Computed values

an O vacancy close to the o-Hf0.5Zr0.5O2(100)/a-Al2O3 heterointerface (2.1 Å into the orthorhombic Hf0.5Zr0.5O2 from interface 2, at a site bonded to 1 Hf + 2 Zr) was studied in HSE06 (remark: one site in one model; a metastable level; this method missed its lab check), where its vertical -1 → 0 transition level above the valence band maximum of orthorhombic Hf0.5Zr0.5O2 equals 4.22 eV, its Franck-Condon shift in the final state of the -1 → 0 charge transition equals 0.92 eV and its mass-weighted structural difference between the equilibrium geometries in charge states 0 and -1 equals 2.6 amu^½ Å.